{"formula": "Al4As3F3", "sg": "Cm", "xc": "DFT-PBE", "a-axis lattice constant [angstrom]": 13.39, "lattice constant b [angstrom]": 3.966, "unit cell dimension c [angstrom]": 7.020, "ρ [g/cm³]": 3.471, "average nearest-neighbor distance ⟨dNN⟩ [angstrom]": 2.072, "lattice angle β of the conventional cell [deg]": 90.84}
{"formula": "SnPtS2Te2", "sg": "P2/m", "xc": "r2SCAN+rVV10", "remark": "doubtful: it includes the strain energy of another functional's geometry", "E_form [eV/atom]": -0.4}
{"formula": "NaAg2Br2I", "sg": "P3m1", "case": "neutral silver interstitial, 24-atom cell, from the pure elements", "xc": "MACE-MPA-0 (machine-learned potential)", "formation enthalpy [eV]": 0.8}
{"formula": "2H β-gallium monoselenide", "case": "two-dimensional (2D) nanosheet, 2 layers", "measured": "GaSe (phase not stated): electron affinity = 3.35 eV", "xc": "PBE0@PBE", "electron affinity χ [eV]": 3.3}
{"formula": "PtCuAl4(100)", "sg": "I422", "case": "12.2 Å film", "xc": "EAM (force field)", "surface energy γ [J m⁻²]": 1.3}
{"formula": "Pb2SeTe(11-20)", "sg": "R-3m", "case": "6.8 Å film", "xc": "RPBE", "remark": "doubtful: it includes the strain energy of another functional's geometry", "surface energy γ [J m⁻²]": 0.4}
{"formula": "AlInGa4P3As3", "sg": "P1", "xc": "DFT-PBEsol", "cell volume per atom [Å³ per atom]": 22}
{"formula": "C15 yttrium dialuminide", "xc": "r2SCAN+SOC", "remark": "doubtful", "DOS within ~0.4 eV of EF [states/eV per atom]": 0.453}